DFT results

Q: What does DD-PBE0 on HSE06 geometries give for a pair made of an Al atom occupying a B lattice site and an Al atom occupying a B lattice site in h-boron nitride (at the measured lattice, charge +1, spin 1/2, about C2 symmetry, nucleus: B with 3 N at 1.42 to 1.47 Å, 2.88 Å from the atom with the most spin, mean of 2 alike)?
A: The isotropic component of the boron-11 hyperfine interaction is -4.13 MHz, the axial part b of the boron-11 hyperfine tensor (where A∥ = a + 2b) is 0.66 MHz, the boron-11 quadrupole coupling constant (QCC) is 3.79 MHz and the atomic spin population (Voronoi partitioning) is 0.001 electrons.